With DFT-r2SCAN, we obtain for Ag3Ga3Al2 (C2/m) a resistivity–mean free path product along the worst axis of 17.0 ×10⁻¹⁶ Ω m².
With DFT-r2SCAN, we obtain for Ga5Co4Mn (P4/mmm, tetragonal) a resistivity–mean free path product along the worst axis of 42.6 ×10⁻¹⁶ Ω m².
With DFT-r2SCAN, we obtain for Cu4RhMg5 (P4/mmm, tetragonal) a resistivity–mean free path product along the worst axis of 14.7 ×10⁻¹⁶ Ω m².
Calculations on Na3Cl (P4/mmm, tetragonal) with r²SCAN+rVV10 yield a resistivity–mean free path product along the worst axis of 154 ×10⁻¹⁶ Ω m².
Calculations on AuNi8Sc3 (R3m, rhombohedral) with DFT-r2SCAN yield a resistivity–mean free path product along the worst axis of 15.1 ×10⁻¹⁶ Ω m² and a spin polarization P of the electric current of -11 %.
With DFT-r2SCAN, we obtain for NiSc6Se2 (P-62m, hexagonal) a resistivity–mean free path product along the worst axis of 45.8 ×10⁻¹⁶ Ω m² and a spin polarization P of the electric current of 45 %.
With DFT-r2SCAN, we obtain for Hf (P63/mmc) a resistivity–mean free path product along the worst axis of 11.0 ×10⁻¹⁶ Ω m².
With DFT-r2SCAN, we obtain for UAl2Si (P4/mmm) a resistivity–mean free path product along the worst axis of 14.6 ×10⁻¹⁶ Ω m².
Calculations on Sn4Cu2Ni (C2/m, monoclinic) with DFT-r2SCAN yield a resistivity–mean free path product along the worst axis of 14.1 ×10⁻¹⁶ Ω m².
With DFT-r2SCAN, we obtain for Y5Pb3 (P63/mcm) a resistivity–mean free path product along the worst axis of 61.5 ×10⁻¹⁶ Ω m² and a spin polarization P of the electric current of 42 %.
Calculations on ScMoAl (Imma) with DFT-r2SCAN yield a resistivity–mean free path product along the worst axis of 15.0 ×10⁻¹⁶ Ω m².
Calculations on CrB-type RhTh with DFT-r2SCAN yield a resistivity–mean free path product along the worst axis of 16.7 ×10⁻¹⁶ Ω m².